[r2SCAN] In₂CuPS₂ (space group I4̄m2, No. 119): Δa/a (%) per 1% ΔV/V = 0.31, percent change in lattice parameter c per 1% change in volume = 0.38
[r2SCAN] Ti₃O (space group P3̄1c, No. 163): Δa/a (%) per 1% ΔV/V = 0.35, percent change in lattice parameter c per 1% change in volume = 0.30